formula  symmetry  system  functional  computed energy band gap [eV]  observed
CdAg2GeTe4  I-42m  -  HSE12  0.9  -
In2CdS4  I4/m  -  mBEEF  2.1  In2CdS4 (spinel, Fd-3m): band gap 2.3 eV
RbCs3S2  P-4m2  -  HSE06  2.8  -
Dy4Ni4BiSb3  P-43m  -  HSE06  0.0  -
CdSrO2  Pnma  -  HSE06  2.0  -
Al2InN3  P-3m1  at a pressure of 3 GPa  PBEsol  2.6  -
LaSeO  I4/mmm  using the LaSO cell parameters  HSE06  2.4  -
alpha-SeO2  -  +1.5% [110]/[001] shear strain  HSE06+D3(BJ)  5.2  -
CdAlGeN3  P21  -  M11  8.3  -
SiC  P42/mnm  -  DD-RSH-CAM  3.2  SiC (3C): band gap 2.3 eV (indirect; same value listed for 0 K and room temperature)
LuSr2AsO6  C2/m  -  MS0  4.1  -
InHCl  I4/mmm  -  DD-r2SCANH  4.5  -
Rh4Ti3HfAs4  P-43m  -  PBEsol  0.8  -
Ba2NCl  R-3m  -  rSCAN  1.2  -
Ru2SrS4O2  C2  biaxial ε_∥ = -1%, (001) plane  AM05  0.0  -
GaPtMg2O6  R3  -  PBEsol  0.0  -